a single Co adatom on Pt(111) under 1.5% of biaxial compression by r²SCAN+rVV10 -> distance to the nearest Pt atom (at its lowest site) 2.42 Å, height above the clean surface's outermost atom (at its lowest site) 1.88 Å, Bader charge (at its lowest site) 0.66 e, magnitude of its Hirshfeld spin moment (at its lowest site) 2.45 μB, energy in the hcp hollow less that in the fcc hollow 0.002 eV